Simulation summary

r²SCAN+rVV10 run on bare W(110), (cyclopentadienyl)tris(dimethylamido)hafnium adsorbed on a full inhibitor layer of benzaldehyde (bound by benzaldehyde → C7H5O* + ½ H2; 2.0 per nm²), less one molecule per cell,, 1.48 nm² cell finished: shortest carbon–tungsten distance, from the molecule to the surface = 2.13 Å, h(Hf) of the precursor above the uppermost heavy atom of the unperturbed layer = 2.2 Å, net molecular charge in the adsorbed state (Bader partitioning) = -0.94 e